compound, system, theory, remark, quadrupole coupling C_Q of ¹¹⁵In [MHz]
low-density non-crystalline InGaZnO4 (mass density 5.24 g/cm³), "In atom (bonded to 6 O; to 5 O without the defect; 3.64 Å from the defect) at interstitial H (charge -1; as a hydroxyl; nearest metals Zn at 2.5 Å, Ga at 2.5 Å, In at 2.6 Å, In at 2.7 Å and Zn at 3.0 Å)", HSE06 on r2SCAN geometries, "such values missed their lab check, which had only other elements; a learned potential made the glass; metals trap two of the electrons, and in HSE06 such forms are almost never as stable as charge +1; includes a lasting rearrangement of the glass; the sign means little, as η is near 1", -205